Computed values

| Formula | Space group | Case | Method | Remark | Result |
|---|---|---|---|---|---|
| 4H-SiC | P6_3mc, no. 186 | Al_Si–F_C complex, 4H polytype, charge +1, spin 1/2, on the hexagonal site of Si and the quasi-cubic site of C, about Cs symmetry, nucleus: Si with 3 C at 1.83 to 1.85 Å, with the most spin, mean of 2 alike | DD-PBE0 on HSE06 geometries | this charge is never the stable one; the isotropic part lacks core polarization | ²⁹Si a_iso -102 MHz; ²⁹Si anisotropic hyperfine parameter b (with A∥ = a + 2b) -32.4 MHz |
| Hf0.5Zr0.5O2:La (Pca2₁, 12.5% cation-site substitution, 3.12% of O sites vacant for charge balance) | - | (111) epitaxial film, biaxial strain of 0%, alloy modelled by one Hf14Zr14La4O62 SQS, spatially uniform switching by oxygen transit through the metal planes, via Pbcm | r2SCAN+rVV10 | not checked against measurements; includes an atom's hop to another site | ferroelectric switching barrier 178.2 meV per formula unit; end-point energy difference of the switching path (final minus initial) at fixed dopant arrangement 55.6 meV per formula unit; c-axis spontaneous polarization, half the polarization change on switching 72.6 μC/cm²; out-of-plane spontaneous polarization 42.1 μC/cm² |
| SiHCl(ads) → SiH(ads) + Cl(ads) on NiSi(010) (Ni/Si termination, b < a < c) | - | - | RPBE//rev-vdW-DF2 | not checked against measurements | reaction energy E_rxn, non-interacting separate adsorbates -0.08 eV |
| In-Ga-Zn oxide (amorphous, 3:2:1 metal atomic ratio) | - | O atom (bonded to 1 In and 2 Zn; 3.36 Å from the defect) at interstitial H (charge +1; as a hydroxyl; nearest metals Zn at 2.4 Å, In at 2.6 Å, Zn at 2.8 Å, Ga at 3.2 Å and Ga at 3.4 Å) | HSE06 on r2SCAN geometries | such values missed their lab check; a learned potential made the glass | NQCC C_Q for ¹⁷O 3.62 MHz |
| pristine tungsten (110) substrate | - | Si atom (bonded to N and 3 C) of intact adsorbed SiMe3(NEt2), coverage = 0.88/nm2 | RPBE ΔSCF on r2SCAN+rVV10 geometries | its lab check passed, but had no case like this; the hole is probably overscreened in this small cell | Si 2p3/2 core-level binding energy relative to E_F (calibrated against one experimental peak) 101.24 eV |
| Al | Fm-3m, no. 225 | randomly distributed Ni_Al substitutional defects, defect-to-lattice-site ratio 2.9:100 | r2SCAN on PBEsol geometries | - | DOS at E_F 0.36 states/(eV atom) |
| Pb/Ir(111) (single adatom) | - | - | PBEsol | the same calculation in r2SCAN+rVV10 missed its lab check on barriers | lowest-barrier direction's hop activation energy 0.086 eV |
| cubic La2O3 | Ia-3 | interstitial N | r2SCAN | - | d_NN(N–O) at q = +3 1.28 Å; d_NN(N–O) at q = +2 1.35 Å; d_NN(N–O) at q = 0 1.36 Å; d_NN(N–O) at q = -1 1.46 Å; d_NN(N–La) at q = -3 2.32 Å |
| tetragonal SrTiO3 | I4/mcm | Mo on Ti's site, net spin 0 μB at charge +2 and 1 μB at charge +1 | HSE06 | depends on the cell's size; may include a distortion of the host itself; such energies were too low in their lab check | vertical defect-to-conduction-band transition energy, initial charge +1 1.82 eV; vertical photoluminescence energy for hole capture at charge +1 1.54 eV |
| monoclinic HfO2 | - | S_O–V_O complex, at O sites with 3 Hf neighbors (average 2.08 Å) and 3 Hf neighbors (average 2.08 Å), spin moment 1 μB in the +1 charge state and 0 μB in the 0 charge state, with the 0 charge state in a metastable structure | HSE06 | - | (+1/0) CTL above the VBM 4.47 eV; (+1/0) CTL below the CBM 1.25 eV |
| freestanding (100)-oriented HfO2 thin film 6 cation layers thick, cut from the ferroelectric orthorhombic Pca2_1 phase | - | c as the polar axis, adsorbate-free 1×2 supercell of area 51 Å² containing 2 Sm_Hf and 1 V_O, dopants in the first cation layer from the surface | r2SCAN+rVV10 | this method missed its lab check; the doped film is only metastable; the doped film is only metastable with the dopants in the middle; includes a rearrangement of a face with the dopants in the middle | Sm segregation energy relative to the central layer of the film, negative for favorable segregation -0.937 eV per Sm |
| ordered AlSb0.125As0.875 | F-43m, no. 216 | Mn_i, ordered alloy | HSE06 | a lower state may be missing; less sure for a partly filled d or f shell; this method missed its lab check | (+2/+1) CTL above the VBM 1.20 eV; (+2/+1) CTL below the CBM 0.47 eV |
| amorphous In-Ga-Zn oxide (In:Ga:Zn = 1:4:1) | - | O atom (bonded to 3 Ga at 1.84 to 1.90 Å), defect-free, quenched sample 3 | LAK on r2SCAN geometries | such values missed their lab check; a learned potential made the glass; the sign means little, as η is near 1 | NQCC C_Q for ¹⁷O 4.66 MHz |
| amorphous InGaZnO4 surface carrying 6.9 × 10¹⁴ OH/cm² | - | band of the Ga-O stretch of O bonded to Ga and Si (mixed with the Si-O stretch of O bonded to Ga and Si; 2 modes per cell) at the reacting site after the step O-H* + O-SiH2(NEt2)* → (O)2SiH2* + HNEt2 (earlier: SiH2(NEt2)2 binds at O-H and loses NEt2 as HNEt2), supercell cross-section 1.2 nm² | r2SCAN+rVV10 | not checked against measurements; one small patch, and a learned potential made the glass; the product may have lower forms | IR intensity per cell with the field normal to the surface 12 km/mol |
| vacant N site close to the coherent, pseudomorphic Al0.5Ga0.5N/GaN(0001) interface | - | 3.5 Å into the Al0.5Ga0.5N from interface 1, the Ga face, (0001), of GaN against Al0.5Ga0.5N, at a site bonded to 2 Al + 2 Ga, Fermi level at the VBM of GaN, against N2 molecules | HSE06 | one site in one model; not checked against measurements | defect formation energy in charge state +3 0.47 eV; defect formation energy in charge state +2 1.20 eV; defect formation energy in charge state +1 1.74 eV; defect formation energy in charge state 0 5.05 eV; defect formation energy in charge state -1 8.64 eV |
| amorphous In-Ga oxide (In:Ga = 2:1) | - | O atom (bonded to 3 In at 2.02 to 2.14 Å), defect-free, quenched sample 6 | LAK on r2SCAN geometries | such values missed their lab check; a learned potential made the glass | NQCC C_Q for ¹⁷O 5.36 MHz |
| clean (-111) face of ZrO2 in the monoclinic phase | - | surface O atom (bonded to 3 Zr, and to Al of the adsorbate; 0.5 Å below the adsorbate-free surface's top heavy atom) beside intact adsorbed AlMe2(OiPr), coverage = 0.75/nm2 | r2SCAN+rVV10 | - | shortest O–Zr bond length 2.24 Å; maximum bond distance r_max(O–Zr) 2.33 Å; interatomic distance of the O-Al bond (substrate to adsorbate) 1.81 Å |
| amorphous In-Ga-Zn oxide (In:Ga:Zn = 5:1:6) | - | O atom (of a hydroxyl; neighbours Zn at 1.96 Å (which has 4 O), Zn at 1.99 Å (4 O), In at 2.18 Å (4 O); H at 1.008 Å; 1.01 Å from the defect) at interstitial H (charge +1; as a hydroxyl; nearest metals Zn at 2.4 Å, Zn at 2.4 Å, In at 2.6 Å, Ga at 2.7 Å and In at 2.9 Å) | HSE06 on r2SCAN geometries | such values missed their lab check; a learned potential made the glass | NQCC C_Q for ¹⁷O -3.59 MHz; EFG asymmetry parameter η 0.63 |
| (101) face of α-cristobalite (SiO2) bearing 4.9 single silanols (≡Si–OH) per square nanometre | - | reaction O-H* + SnBr4 → O-SnBr3* + HBr (first ligand exchange), slab area 1.63 nm² per cell | rev-vdW-DF2//r2SCAN+rVV10 | not checked against measurements | reactant adsorption energy (negative if bound) -0.51 eV; overall reaction energy ΔE (isolated reactants → isolated products) 0.52 eV; energy of the separated products relative to the separated reactants for the best site identified 0.41 eV; energy of reaction with all products still adsorbed, relative to the isolated reactants 0.03 eV; desorption energy of the gaseous byproduct 0.49 eV |
| interstitial-type N defect near the boundary of a SiO2 layer on Si3N4 | - | 1.1 Å into the amorphous SiO2 from interface 2, bonded to 1 N + 1 Si at charge +1, bonded to 3 Si at charge -3, Fermi level at the VBM of amorphous Si3N4, against N2 molecules | r2SCAN | one site in one model; includes a wider rearrangement of the stack; the defect moves or rebonds away from this site; not converged with the cell's size; an unsure charge correction; not checked against measurements | defect formation energy in charge state -3 7.34 eV |
| amorphous indium-zinc oxide (1:1 In:Zn) | - | O atom (bonded to 3 In and 1 Zn at 1.99 to 2.34 Å), defect-free, melt-quenched sample 5 | r2SCAN with semicore states | such values missed their lab check; a learned potential made the glass | NQCC C_Q for ¹⁷O -2.52 MHz |
| amorphous In-Ga-Zn oxide (In:Ga:Zn = 10:1:1) | - | In atom (bonded to 6 O; 3.01 Å from the defect) at interstitial H (charge +1; as a hydroxyl; nearest metals Zn at 2.5 Å, In at 2.8 Å, In at 2.9 Å, In at 3.0 Å and In at 3.0 Å) | r2SCAN | not checked against measurements; a learned potential made the glass; the structure isn't a minimum in HSE06; includes a lasting rearrangement of the glass; without the cell's charged background, about 0.2 eV higher per unit of positive charge; with the core hole its sign may differ | initial-state In 1s binding energy relative to the average for indium in the defect-free film -0.12 eV; defect-induced initial-state shift in the In 1s binding energy of the same atom 0.30 eV |
| amorphous gallium-zinc oxide (1:1 Ga:Zn) | - | H atom (neighbours Ga at 1.59 Å (which has 4 O), Zn at 1.81 Å (3 O); nearest O at 2.74 and 2.75 Å; H at 2.20 Å) at an O vacancy holding two H (charge 0; as two H on metals; the missing O was bonded to 2 Ga and 1 Zn; nearest metals Ga at 1.8 Å, Ga at 2.1 Å, Zn at 2.1 Å, Ga at 3.5 Å and Zn at 3.7 Å) | r2SCAN | such values missed their lab check, which had only other elements; a learned potential made the glass | ²H quadrupole coupling constant C_Q 0.097 MHz; EFG asymmetry parameter η 0.05 |
| hydrolysis of the Si–O bond in the SiO2 cluster model Si(OSiH3)F2-OSiH3 by H2O in aqueous solution | - | 1 further explicit water, in pure water, an alternative to the lowest path found, associative path | ωB97M-V/SMD//B3LYP-D4 | this method missed its lab check | largest free energy barrier at 25 °C measured from the reactants or any preceding minimum 74.6 kJ mol⁻¹ |
| In-Ga-Zn oxide (amorphous, 1:1:2 metal atomic ratio) | - | O atom (bonded to 2 In and 2 Zn at 1.95 to 2.45 Å), defect-free, melt-quenched sample 7 | r2SCAN with semicore states | such values missed their lab check; a learned potential made the glass | NQCC C_Q for ¹⁷O -2.54 MHz |
| otherwise bare AlN(10-10) | - | reaction Mg(C5H5)2(g) + NH2* → NH(MgC5H5)* + C5H6(g) (exchange with a surface group; the two bonds swap partners) at a surface Al atom, next to an H-covered N atom, in-plane cell area 1.23 nm² | r2SCAN+rVV10 | crowded by its periodic images | d(Mg–N) at the TS (bond formed) 2.04 Å; d(C–H) at the TS (bond formed) 1.15 Å; TS bond length r(Mg–C), shortest of 5 bonds broken in the reaction 2.58 Å; length of the longest of 5 scissile Mg–C bonds in the TS geometry 3.98 Å; R(N-H) in the transition-state geometry, bond broken 2.02 Å; lower bound on the magnitude of the imaginary frequency at the transition state 82 cm⁻¹ |
| reaction AlCl3* → AlCl2* + Cl* on Al-terminated γ-TiAl(110) precovered with 17.5 Al per nm² | - | cell cross-section 1.37 nm^2 | harmonic transition-state theory on rev-vdW-DF2 | this method missed its lab check on clean surfaces' barriers; may be too fast, as any rise to the separated fragments isn't counted | log10 k_f(200 °C) in s⁻¹ 10.4; log10 k_f(300 °C) in s⁻¹ 10.8; log10 k_f(400 °C) in s⁻¹ 11.1; log10 of the probability of reaction per surface impingement from the gas at 300 °C 0.0 |
| shorted FeCAP made of (001)-oriented Pca21 HfO2 and W(110) electrodes | - | 8 cation planes thick, bcc W strained to fit the film, abrupt single-domain model, polarization counted from cubic fluorite, with 1/2 N added for each outermost cation at its top interface | r2SCAN+rVV10 | not checked against measurements | ΔΦ_Bn (mean of top and bottom interfaces, up minus down polarization) -0.28 eV; energy difference between polarization states (up minus down) 0.04 J m-2; top-electrode voltage needed to cancel the built-in energy bias between the two polarities, to first order -0.03 V |
| heavily zinc-doped germanium (Fd-3m, 3.12% of sites substituted, 1.4×10²¹ cm⁻³) | - | periodic neutral impurities, r2SCAN lattice of the undoped host, spin-orbit coupling neglected, conduction band minimum taken at the L point | HSE06 on r2SCAN geometries | not checked against measurements; the band edge that is followed isn't the host's outermost in this method | calculated band gap E_g of the undoped host 0.733 eV |
| added Ir atom in a-MgAl2O4 | - | charge state +2, averaged over the lowest-energy site in each cell | r2SCAN | this method missed its lab check; a learned potential made the glass | NN distance around Ir 2.00 Å |
| 1T-HfS2 | P-3m1, no. 164 | Ag_Hf, using elemental reference phases for the atomic chemical potentials | HSE06 | a hybrid suits this metal reservoir poorly; not checked against measurements | E_f(q = 0, E_F = E_VBM) 7.72 eV; E_f(q = -1, E_F = E_VBM) 8.06 eV |
| gas-phase ligand exchange Hf(N(CH3)2)3Cp + AlH3 → HfH(N(CH3)2)3 + AlH2Cp | - | - | transition-state theory with Eckart tunneling on ωB97M-V//ωB97X-D3(BJ) | not checked against measurements; in ωB97M-V at 300 °C it's limited by the products' separation, so only an upper bound; overstated, as the saddle lies below the reactants; the pair may be trapped as a complex | log₁₀ of the rate coefficient in cm³ molecule⁻¹ s⁻¹ at 100 °C in the high-pressure limit -19.9; log₁₀ of the rate coefficient in cm³ molecule⁻¹ s⁻¹ at 200 °C in the high-pressure limit -17.2; log₁₀ of the rate coefficient in cm³ molecule⁻¹ s⁻¹ at 300 °C in the high-pressure limit -15.5; log₁₀ of the rate coefficient in cm³ molecule⁻¹ s⁻¹ at 400 °C in the high-pressure limit -14.4 |